{"compound": "elementary step CH2CO* + O* → CHCO* + OH* on Ru(10-11)", "method": "harmonic transition-state theory on rev-vdW-DF2", "remark": "this method missed its lab check on barriers", "log10 of the forward rate constant in s⁻¹ (200 °C, per site at unit coverages)": -0.1, "log10 of the forward rate constant in s⁻¹ (300 °C, per site at unit coverages)": 2.3, "log10 of the forward rate constant in s⁻¹ (400 °C, per site at unit coverages)": 4.0, "log10 of the backward rate constant in s⁻¹ (300 °C, per site at unit coverages)": 4.4}
{"compound": "the gas-phase dissociative electron attachment e⁻ + TiCpMe2 → TiMe2⁻ + Cp", "method": "r2SCAN-D4//ωB97X-D3(BJ)", "remark": "not checked against measurements", "thermochemical threshold energy at 0 K [eV]": 3.54}
{"compound": "acetone adsorbed on bare monoclinic WO3(001)", "system": "0.92 intact molecules per nm²", "method": "r2SCAN+rVV10", "shortest bond from adsorbate O to surface W [Å]": 2.24, "largest change in C-C bond length on adsorption [Å]": -0.025, "largest change in C-O bond length on adsorption [Å]": 0.021}
{"compound": "(111) face of TiN with a full O adlayer, one-third H-capped, occupying the positions of the missing next N layer", "system": "Cl atom (in ClMoO2; bonded to Mo) of the adsorbed product of the step O-H* + MoO2Cl2 → O-MoO2Cl* + HCl, 1.08 nm⁻² coverage", "method": "PBEsol ΔSCF on r2SCAN+rVV10 geometries", "remark": "its lab check passed, but had no case like this; an idealized termination; the product may have lower forms", "core-level Cl 2p3/2 binding energy (from the Fermi level, calibrated to one measured line) [eV]": 199.08}